Simulation summary

Task: estimate the HSE06 hybrid DFT result for a bromine dopant on an oxygen site (Br_{O}) in monoclinic HfO₂ (P2₁/c, no. 14) (charge 0, spin 1/2, on the O site with 3 Hf at a mean 2.08 Å, about C1 symmetry, nucleus: Hf with 6 O at 2.08 to 2.24 Å and 1 Br at 2.49 Å, with the most spin) (remark: hardly checked against measurements for such a metal; the orbital term is left out, and may be large; the isotropic part lacks core polarization).
Answer: principal ¹⁷⁷Hf hyperfine value (smallest in size) -12.0 MHz, principal ¹⁷⁷Hf hyperfine value (middle in size) -25.1 MHz and principal ¹⁷⁷Hf hyperfine value (largest in size) -40.6 MHz

Q: What does rev-vdW-DF2 give for the band of the Si-O stretch of O bonded to Hf and Si (mixed with the C-C stretch of CH3 bonded to C; one mode per cell) at the reacting site after the step O-H* + Hf(NEt2)4 → O-Hf(NEt2)3* + HNEt2 on α-cristobalite SiO₂(101) with a single-silanol density of 4.9 nm⁻² (cell area 1.6 nm²) (remark: such values missed their lab check in r2SCAN+rVV10; the product may have lower forms)?
A: The harmonic wavenumber is 1034 cm-1.

Task: estimate the r²SCAN+rVV10 result for a gain peak (mostly the bend of CH bonded to two C) in the infrared difference spectrum (after less before, reacting groups only, field normal to the surface, 20 cm-1 line width) of the step Si-H* + CoCp2 → Si-C5H5* + CoH(C5H5) on (2×1)-reconstructed Si(100) surface with each dimer atom capped by a single H (cell area 1.2 nm²) (remark: the product may have lower forms).
Answer: harmonic wavenumber 1101 cm-1